At the PBEsol level, La3Ag2NiSn3 in P-62m shows a cell volume per atom of 23.9 A^3/atom. At the HSE12s level, YSc3O6 in R-3 shows a cell volume per atom of 13.1 A^3/atom. At the HSE06+D3 level, YZnPSe in R-3m, rhombohedral (at the lattice parameters of YZnPS) shows a calculated electronic band gap of 1.25 eV. According to SevenNet-0 (machine-learned potential), MoTi2NbN4 in R3m has a G_VRH of 73.55 GPa, a polycrystalline Young's modulus (Hill) of 201.1 GPa, an elastic stiffness c11 of 375.4 GPa, an elastic stiffness c12 of 207.4 GPa, an elastic stiffness c13 of 205.9 GPa and an elastic stiffness c33 of 295.4 GPa.